[harmonic transition-state theory on RPBE//rev-vdW-DF2] dissociation of adsorbed cyclo[C(CH(CH3)2)CH2CH2CH(CH3)CHCH] into cyclo[C(CH(CH3)2)CH2CH2C(CH3)CHCH]* and H* on Ru(10-15): 200 °C forward rate constant, log10(k/s⁻¹) = 11.2, 300 °C forward rate constant, log10(k/s⁻¹) = 11.6, 400 °C forward rate constant, log10(k/s⁻¹) = 11.9, log10 of the reverse rate constant in s⁻¹ at 300 °C, per site at unit coverages = 7.9